Calculated properties

compound  symmetry  method  average interband ε₂ between 800 and 2500 nm
monoclinic silver tin antimonide (AgSn$_2$Sb$_2$)  C2/m  r2SCAN+rVV10  18
hexagonal intermetallic MgZrZn$_4$  P6/mmm  r2SCAN meta-GGA  14
tetragonal intermetallic TaRh$_5$In$_4$  P4/mmm  r2SCAN meta-GGA  30
orthorhombic intermetallic Y$_2$CoIrAl  Imm2  r2SCAN meta-GGA  33
tetragonal lanthanum nickel zinc arsenide (La$_2$Ni$_3$ZnAs$_4$)  P$\bar{4}$m2  r2SCAN meta-GGA  28
tetragonal intermetallic ZrTi$_2$Ir$_3$  P4/mmm  r2SCAN meta-GGA  40
LaRuIrSi2  I-4m2  r2SCAN meta-GGA  18
orthorhombic intermetallic TaCoRuIr  Pmmm  r2SCAN meta-GGA  42
Hf6ZrTi2  P6/mmm  r2SCAN meta-GGA  41
Ca4PtBiO  I4mm  r2SCAN+rVV10  4.6
L12 ThRh$_3$  -  r2SCAN meta-GGA  37
V3FeRu2  P4/mmm  r2SCAN meta-GGA  49
tetragonal yttrium nickel iridium phosphide (Y$_2$Ni$_2$Ir$_2$P$_3$)  I$\bar{4}$m2  r2SCAN meta-GGA  22
orthorhombic niobium rhodium boride (NbRhB$_3$)  Cmcm  r2SCAN meta-GGA  37
orthorhombic intermetallic Zr$_2$Zn$_2$Ga  Cmmm  r2SCAN meta-GGA  34
monoclinic palladium antimonide (PdSb$_4$)  P2$_1$/c  r2SCAN+rVV10  31
Pd3Au2Zn  Cmmm  r2SCAN meta-GGA  26
monoclinic intermetallic La$_2$IrGa$_2$  C2/m  r2SCAN meta-GGA  37
tetragonal intermetallic LaPd$_5$Sn  P4/mmm  r2SCAN meta-GGA  19
tetragonal scandium palladium silicide (ScPd$_5$Si)  P4/mmm  r2SCAN meta-GGA  15
rhombohedral Ti$_2$CSe  R3m  r2SCAN meta-GGA  34
orthorhombic intermetallic Sr$_3$In$_4$Pb  Cmcm  r2SCAN meta-GGA  24
tetragonal intermetallic V$_3$Mn$_4$Fe  P4/mmm  r2SCAN meta-GGA  36
orthorhombic intermetallic Pr$_2$Zn$_5$Pb  Cmcm  r2SCAN meta-GGA  37